First-principles data

Calculations on AlB2-type NbB2 with r2SCAN yield a bulk resistivity at room temperature of 9.9 μΩ-cm. Experiment gives it a resistivity of 32 μΩ cm (hexagonal). With PBEsol, we obtain for NiScLiGe [#216] a density of 5.689 g cm⁻³, an average nearest-neighbor distance of 2.590 angstrom, a unit-cell edge length a of 5.980 angstrom and an average nearest-neighbor distance at the 8-coordinate Ge site of 2.590 angstrom. Calculations on 1T-NbTe2 (under uniaxial strain of -1.5% in the [1-100] direction, other dimensions fixed) with HSE06+D3(BJ) yield a lowest optical-branch frequency at the BZ center (negative for an imaginary mode) of 122.9 cm⁻¹. With HSE06, we obtain for Sn2CdBeSbAs3 [#8] (-3.6% (001) biaxial strain, out-of-plane dimension fixed) a computed bandgap of 0.24 eV.